r2SCAN+rVV10 run on TiOF₂ (space group C222₁), temperature: 600 K finished: κ_lat = 2.9 W m-1 K-1, κ_lat without phonon-isotope scattering = 2.9 W m-1 K-1, κ_lat (grain size 100 nm) = 2.6 W m-1 K-1, lattice thermal diffusivity = 0.90 mm²/s, isochoric heat capacity Cv = 3.18 MJ/(m³ K), heat-capacity-weighted mean anharmonic linewidth relative to frequency (%) = 6.7
r2SCAN meta-GGA run on Tb₄N₂Se₃ (space group C2/m) (remark: 4f levels left out) finished: energy above hull (E_hull) = 0.0 meV atom⁻¹, density = 7.18 g/cm³
r2SCAN+rVV10 run on BaGaAlSe₄ (space group P4/nbm) (remark: without LO-TO splitting) finished: highest Γ-point phonon frequency = 397 cm⁻¹
r2SCAN+rVV10 run on Ba3SeS2 (space group P-3m1) finished: isochoric specific heat capacity (298 K) = 0.261 J g⁻¹ K⁻¹
r2SCAN and r2SCAN+rVV10 run on InGa₂As₃ (space group Cc) finished: maximum polar LO phonon wavenumber = 279 cm⁻¹
r2SCAN meta-GGA run on Sm₃BeCrS₇ (space group P6₃), temperature: 300 K finished: cubic force at classical thermal amplitudes (% of harmonic) = 17, percent of heat-carrying phonon scattering due to four-phonon processes = 4, percentage of κ_lat carried by phonon coherences = 9
r2SCAN+rVV10 run on BaSrAgBi (space group F4̄3m) finished: mean Ba on-site force constant = 56 N/m, mean Sr on-site force constant = 42 N/m, mean Ag on-site force constant = 16 N/m, mean Bi on-site force constant = 59 N/m
r2SCAN + SOC run on TmMgSn (space group I4/mmm), holes (remark: The undoped crystal's own electrons and holes change the coefficient by 10 μV/K or more up to 10²⁰ per cm³ at 300 K, up to 10²¹ at 600 K and up to 10²¹ at 900 K, and the second set's often at heavier doping and lower temperature too. Those values hang on the overlap, and on giving electrons and holes the same relaxation time. r2SCAN can close a real gap. In the DFT code and without spin-orbit coupling, HSE06 gives these bands no gap) finished: highest power factor normalised by the relaxation time at 300 K = 0.56 ×10¹⁰ W/(m K² s), highest power factor normalised by the relaxation time at 600 K = 0.68 ×10¹⁰ W/(m K² s), highest power factor normalised by the relaxation time at 900 K = 0.94 ×10¹⁰ W/(m K² s)
r2SCAN meta-GGA run on zeolite Li-A(BW) (LiAlSiO₄·H₂O) (remark: without LO-TO splitting) finished: highest Γ-point phonon frequency = 3679 cm⁻¹
r2SCAN meta-GGA run on 8H-ZnS (space group P6₃mc), temperature: 300 K finished: a-axis phonon thermal conductivity κph = 31 W m-1 K-1, b-axis lattice thermal conductivity = 31 W m-1 K-1, κ_lat (c axis) = 23 W m-1 K-1 [experiment: ZnS (phase not stated): thermal conductivity = 27 W/(m K) (grade ZnS(m)); ZnS (wurtzite, P63mc): thermal conductivity = 27 W/(m K) (in the basal plane)]
r2SCAN+rVV10 run on BaCaMgSbAs (space group Cmc2₁) finished: formation energy = -1.23 eV atom⁻¹
r2SCAN + SOC run on La₃Ga₃Al₂SnO₁₄ (space group P321), conduction electrons finished: highest power factor normalised by the relaxation time at 300 K = 2.7 ×10¹⁰ W/(m K² s), highest power factor normalised by the relaxation time at 600 K = 7.3 ×10¹⁰ W/(m K² s), highest power factor normalised by the relaxation time at 900 K = 12 ×10¹⁰ W/(m K² s)
HSE06 + SOC run on Ti₉SnO₂₀ (space group C2/m), holes finished: highest power factor normalised by the relaxation time at 300 K = 5.8 ×10¹⁰ W/(m K² s), highest power factor normalised by the relaxation time at 600 K = 14 ×10¹⁰ W/(m K² s), highest power factor normalised by the relaxation time at 900 K = 22 ×10¹⁰ W/(m K² s)
r2SCAN meta-GGA run on Gd5Ru2O12 (space group C2/m) finished: root-mean-square displacement of oxygen atoms along a at 298 K = 0.077 Å, RMS atomic displacement (O, b axis, 298 K) = 0.076 Å, square root of the c-axis mean-square displacement (MSD) of O at 298 K = 0.078 Å
r2SCAN meta-GGA run on AgCuF6 (space group P312) finished: minimum Cu–F interatomic distance = 1.88 Å, minimum Ag–F interatomic distance = 2.06 Å
HSE06 + SOC run on Bi₂Se₃ (space group P2₁/m), holes finished: absolute Seebeck coefficient S(T = 600 K) at doping level N = 1e+18 cm⁻³ = 579 μV/K, absolute Seebeck coefficient S(T = 600 K) at doping level N = 1e+19 cm⁻³ = 480 μV/K, absolute Seebeck coefficient S(T = 600 K) at doping level N = 1e+20 cm⁻³ = 284 μV/K, absolute Seebeck coefficient S(T = 600 K) at doping level N = 1e+21 cm⁻³ = 99 μV/K
r2SCAN meta-GGA run on Zn₂SiO₅ (space group Imm2) finished: volume = 13.6 Å^3/atom
r2SCAN+U run on norbergite-type Fe₃BO₆ finished: minimum B–O interatomic distance = 1.44 Å, minimum Fe–O interatomic distance = 1.87 Å
r2SCAN+rVV10 run on LiCdSb (space group F4̄3m) finished: lattice vibrational free energy at 50 K = 27 meV atom⁻¹, lattice vibrational free energy at 100 K = 21 meV atom⁻¹, lattice vibrational free energy at 200 K = -3 meV atom⁻¹, lattice vibrational free energy at 298 K = -37 meV atom⁻¹, lattice vibrational free energy at 600 K = -187 meV atom⁻¹, lattice vibrational free energy at 1000 K = -444 meV atom⁻¹
r2SCAN meta-GGA run on MgScRhO₄ (space group Imma), temperature: 300 K finished: cubic force at classical thermal amplitudes (% of harmonic) = 16, percent of heat-carrying phonon scattering due to four-phonon processes = 4, percentage of κ_lat carried by phonon coherences = 1
r2SCAN meta-GGA run on Mg₂ZnO₃ (space group Cc), temperature: 600 K finished: median free path of the heat carriers = 45 nm, κ-weighted median phonon speed = 4.0 km s⁻¹, median phonon lifetime (heat-carrying modes) = 9.8 ps
r2SCAN+rVV10 run on Zn(N₃)₂ (space group P2₁/c) finished: lattice vibrational free energy at 50 K = 108 meV atom⁻¹, lattice vibrational free energy at 100 K = 105 meV atom⁻¹, lattice vibrational free energy at 200 K = 93 meV atom⁻¹, lattice vibrational free energy at 298 K = 75 meV atom⁻¹, lattice vibrational free energy at 600 K = -14 meV atom⁻¹, lattice vibrational free energy at 1000 K = -181 meV atom⁻¹
r2SCAN meta-GGA run on ZnBeSe₂ (space group Pna2₁) finished: root-mean-square displacement of zinc atoms along a at 298 K = 0.102 Å, RMS atomic displacement (Zn, b axis, 298 K) = 0.100 Å, square root of the c-axis mean-square displacement (MSD) of Zn at 298 K = 0.100 Å, root-mean-square displacement of beryllium atoms along a at 298 K = 0.098 Å, RMS atomic displacement (Be, b axis, 298 K) = 0.098 Å, square root of the c-axis mean-square displacement (MSD) of Be at 298 K = 0.097 Å
r2SCAN + SOC run on Ca₄Bi₂O (space group I4/mmm), conduction electrons (remark: The undoped crystal's own electrons and holes change the coefficient by 10 μV/K or more up to 10¹⁸ per cm³ at 900 K, and the second set's often at heavier doping and lower temperature too. Those values hang on the gap, and on giving electrons and holes the same relaxation time. r2SCAN usually makes a gap too narrow. HSE06 gives these bands a gap of 0.87 eV) finished: absolute Seebeck coefficient S(T = 900 K) at doping level N = 1e+18 cm⁻³ = -323 μV/K, absolute Seebeck coefficient S(T = 900 K) at doping level N = 1e+19 cm⁻³ = -316 μV/K, absolute Seebeck coefficient S(T = 900 K) at doping level N = 1e+20 cm⁻³ = -157 μV/K
r2SCAN + SOC run on Ba2PtH6 (space group Cmce), holes finished: absolute Seebeck coefficient S(T = 900 K) at doping level N = 1e+18 cm⁻³ = 785 μV/K, absolute Seebeck coefficient S(T = 900 K) at doping level N = 1e+19 cm⁻³ = 586 μV/K, absolute Seebeck coefficient S(T = 900 K) at doping level N = 1e+20 cm⁻³ = 387 μV/K, absolute Seebeck coefficient S(T = 900 K) at doping level N = 1e+21 cm⁻³ = 182 μV/K
r2SCAN+rVV10 run on GaPSe₄ (space group I4̄), temperature: 600 K finished: median free path of the heat carriers = 19 nm, κ-weighted median phonon speed = 1.8 km s⁻¹, median phonon lifetime (heat-carrying modes) = 8.9 ps
r2SCAN+rVV10 run on Ag₂ZnSnTeS₃ (space group Cm) (remark: without LO-TO splitting) finished: highest Γ-point phonon frequency = 335 cm⁻¹
HSE06 + SOC run on CaRh₂Ge₂ (space group I4/mmm) finished: S (undoped, 300 K) = 0 μV/K, S (undoped, 600 K) = 1 μV/K, S (undoped, 900 K) = 1 μV/K
r2SCAN+rVV10 and r2SCAN run on AgInSeS (space group Cc) (remark: signs depend on the cell's orientation) finished: piezoelectric charge coefficient d11 = -1.3 pC/N, piezoelectric charge coefficient d12 = 1.3 pC/N, piezoelectric charge coefficient d13 = -1.3 pC/N, piezoelectric charge coefficient d15 = -18.3 pC/N, piezoelectric charge coefficient d24 = 19.9 pC/N, piezoelectric charge coefficient d26 = 13.5 pC/N
r2SCAN meta-GGA run on LaV3O9 (space group C2221) (remark: signs depend on the cell's orientation) finished: piezoelectric stress constant (e14) = -0.08 C/m², piezoelectric stress constant (e25) = -0.05 C/m², piezoelectric stress constant (e36) = 0.08 C/m²
r2SCAN + SOC run on CoSc₇Br₁₂ (space group R3̄) (remark: The undoped crystal's own electrons and holes change the coefficient by 10 μV/K or more up to 10¹⁹ per cm³ at 300 K, up to 10²¹ at 600 K and up to 10²¹ at 900 K, and the second set's often at heavier doping and lower temperature too. Those values hang on the gap, and on giving electrons and holes the same relaxation time. r2SCAN usually makes a gap too narrow. HSE06 gives these bands a gap of 0.64 eV) finished: undoped electrical conductivity over relaxation time along the a axis at 300 K = 0.092 ×10¹⁸ per Ω m s, undoped electrical conductivity over relaxation time along the a axis at 600 K = 1.0 ×10¹⁸ per Ω m s, undoped electrical conductivity over relaxation time along the a axis at 900 K = 2.1 ×10¹⁸ per Ω m s, intrinsic electrical conductivity in the c direction divided by the relaxation time at 300 K = 0.13 ×10¹⁸ per Ω m s, intrinsic electrical conductivity in the c direction divided by the relaxation time at 600 K = 1.4 ×10¹⁸ per Ω m s, intrinsic electrical conductivity in the c direction divided by the relaxation time at 900 K = 2.8 ×10¹⁸ per Ω m s
r2SCAN meta-GGA run on HfZr₃O₈ (space group P1) finished: optical permittivity ε_opt = 4.96, phonon contribution to the static permittivity = 19.8, index of refraction = 2.23, birefringence Δn = 0.064, sub-bandgap reflectance = 0.144, electronic dipole polarizability = 18.5 Å³ per formula unit